Calculated properties

| compound | case | method | remark | ΔE vs. 0.5 BaTiO₃ (perovskite) + 0.5 BaSnO₃ (perovskite) [meV per formula unit] |
|---|---|---|---|---|
| BaTiO₃/BaSnO₃ superlattice (perovskite structure, (001) orientation) | alternating 1 and 1 cation planes, zero stress | r²SCAN+rVV10 | not checked against measurements | -1.3 |